DFT results

Formula, System, Theory, Remark, Result
bare Mo(110), "band of the symmetric C-H stretch of CH3 bonded to three Mo (one mode per cell) at the reacting site after the step GaMe3 → GaMe2* + Me*, 1.1 nm² cell", DFT-PBEsol, not checked against measurements; the product may have lower forms, IR intensity per cell from the dynamic dipole normal to the surface 0.6 km/mol
monoclinic hafnia, "(C_O–Sn_Hf) defect complex, O site with 3 Hf ligands, mean bond length 2.08 Å, net spin moment 0 μB when the charge is +2 and 1 μB when it is +1, metastable geometry at charge +2", DD-r²SCAN, "a lower electronic state was found; one charge is never the lowest (negative U); the host also self-traps holes; such barriers missed their lab check, and real ones can be far lower", "classical barrier for hole capture at charge state +1 (configuration-coordinate diagram) 0.40 eV; Marcus hole-capture barrier, q = +1 0.30 eV"